DFT results

Rh3Al in P63/mmc
functional: r2SCAN
average Bader charge of Rh: -0.67 e
average Bader charge of Al: 2.02 e

LuCu6O8Br in Fm-3m
functional: r2SCAN
electric field gradient (EFG) Vzz at lutetium nuclei: 2.34 ×10²¹ V/m²
ηQ(Lu): 0.55
magnitude of CQ(Lu): 198 MHz
maximum lutetium nuclear quadrupole resonance (NQR) frequency: 41.0 MHz
electric field gradient (EFG) Vzz at copper nuclei: -6.73 ×10²¹ V/m²
ηQ(Cu): 0.11

Zr6MoSb2 in P-62m
functional: r2SCAN
5p orbital population per Sb atom (occupied states): 3.7
normalized first moment of the occupied Sb 5p projected density of states about EF: -3.61 eV

Ba3Au4Zn2Al2 in P-3m1
functional: r2SCAN
R(450 nm): 52 %
R(550 nm): 57 %
R(633 nm): 60 %
R(650 nm): 60 %